Simulation summary

When As on Se's site in AgAuTeSe3 (P21/m) (site 2e at 0.4 0.25 0.35, in the growth that favours it most) is calculated with r²SCAN+rVV10 with HSE06 band edges, the formation energy (EF = Eg/2) is 0.73 eV.